First-principles data

compound & space group & functional & remark & magnetic moment per atom [Bohr magnetons per atom] \\
\hline
Zn$_4$As$_2$Se & R3m & r²SCAN+rVV10 & - & 0.0 \\
MnFeN & P31m & DFT (LDA) & the magnetic order is undecided & 0.5 \\
aluminium oxychloride & Pmmn & SCAN & - & 0.0 \\
BaCa$_2$O$_3$ & I4/mmm & DFT-r2SCAN & - & 0.0 \\